Calculated properties

Q: What does HSE06 hybrid DFT give for the oxygen–silicon complex (O_C–Si_C) in 4H-carborundum (P6_3mc, hexagonal) (ground-state configuration in each charge state) (remark: not checked against measurements)?
A: The lowest principal value of the elastic dipole (positive if it expands the crystal) (charge 0) is 8.8 eV, the middle principal value of the elastic dipole (positive if it expands the crystal) (charge 0) is 24.6 eV and the highest principal value of the elastic dipole (positive if it expands the crystal) (charge 0) is 39.8 eV.